{"compound": "zinc-blende AlP", "space_group": "F-43m", "system": "interstitial Si, with the pure elements as reservoirs", "method": "HSE", "remark": "a lower state may be missing; not checked against measurements", "formation energy for E_F in the middle of the band gap [eV]": 3.91, "favored charge state for the Fermi level at the gap center [e]": 2, "ΔE_f(q = +2) with the Fermi energy at the VBM [eV]": 1.63, "ΔE_f(q = +1) with the Fermi energy at the VBM [eV]": 3.03, "ΔE_f(q = 0) with the Fermi energy at the VBM [eV]": 4.57}
{"compound": "Al7 Ga1 N8", "space_group": "Cm", "system": "germanium-on-gallium substitution (GeGa), an ordered alloy, with the pure elements as reservoirs", "method": "rev-vdW-DF2 with HSE06 band edges", "remark": "not checked against measurements", "formation energy for E_F in the middle of the band gap [eV]": 0.91, "favored charge state for the Fermi level at the gap center [e]": 1}